Simulation summary

Ti3NiRh2GaAl2 [No. 38] by DFT-r2SCAN → magnitude of e²qQ/h at the Al site 4.99 MHz, highest-frequency Al NQR line 1.49 MHz
Rh2TiSn [I4/mmm] by DFT-r2SCAN → E_form -0.78 eV atom⁻¹
Sr4Sn2N [No. 141], 119Sn Mössbauer spectrum by DFT-r2SCAN → Sn IS vs. CaSnO3 or SnO2 2.11 mm/s, Sn quadrupole splitting 2.09 mm/s, electric field gradient (EFG) V_zz at tin nuclei -25.3 ×10²¹ V/m², Sn-site field-gradient asymmetry parameter 0.03
IrTeSe2 [No. 1] by DFT-r2SCAN → number of 4p electrons per selenium atom in filled states 4.2, band center ε_4p − E_F of occupied Se states -4.14 eV
Zn4GaAl5 [No. 12] by DFT-r2SCAN → number of 3d electrons per zinc atom in filled states 9.9, band center ε_3d − E_F of occupied Zn states -7.97 eV, number of 4s electrons per gallium atom in filled states 1.2, band center ε_4s − E_F of occupied Ga states -6.03 eV, number of 4p electrons per gallium atom in filled states 2.4, band center ε_4p − E_F of occupied Ga states -4.46 eV
Tl3SbS3 [R3m] by r2SCAN+rVV10 → energy separation between the two highest valence bands 0.00 eV
Ir6ZnAl5 [No. 65] by DFT-r2SCAN → average volume per atom 13.4 Å³ per atom
CaZn3Al [I4mm] by DFT-r2SCAN → N(E_F) 0.39 per eV per atom
MnFe6B2 [No. 71] by DFT-r2SCAN → spontaneous magnetization 2.22 T, spin polarization at the Fermi level -38 %
Ca5Au6Ga4 [No. 8] by DFT-r2SCAN → average volume per atom 21.6 Å³ per atom
CuCrSbO6 [No. 102] by DFT-r2SCAN → molecular-field ordering temperature 342 K, T_CW -458 K, magnon bandwidth 123 meV
C24H32N6NiO12 [P-1] by r2SCAN+rVV10 → average volume per atom 8.7 Å³ per atom